{"compound": "NbBiAgLiO6", "space_group": "No. 146", "method": "PBEsol", "E_f [eV/atom]": -1.59}
{"compound": "(11-20) AlB2P3 surface", "space_group": "No. 156", "system": "t_film = 3.4 Å", "method": "PBE", "ionization potential (IP) [eV]": 5.66}